Calculations on a Ga atom (bonded to 4 O; 3.05 Å from the defect) at interstitial H (charge -1; as H on metal; nearest metals Ga at 1.9 Å, In at 1.9 Å, Ga at 3.0 Å, Ga at 3.2 Å and Ga at 3.5 Å) in amorphous ternary oxide containing indium and gallium in a mole ratio of 1 to 5 with HSE06 on r2SCAN geometries (remark: such values missed their lab check; a learned potential made the glass; usually not the lowest form at this charge) yield a gallium-71 quadrupolar coupling C_Q of -19.8 MHz.
Calculations on the splitting of CH3N(CH)CH2* into CH3NCH2* and CH* on the NiAl(100) surface with aluminum as the outermost layer with harmonic transition-state theory on optB88-vdW//rev-vdW-DF2 (remark: the same calculation in rev-vdW-DF2 missed its lab check on barriers) yield a log10 of the forward rate constant in s⁻¹ at 200 °C of 3.5, a log10 of the forward rate constant in s⁻¹ at 300 °C of 5.4, a log10 of the forward rate constant in s⁻¹ at 400 °C of 6.7 and a log10(k_rev/s⁻¹) at 300 °C, per site at unit coverages of -1.3.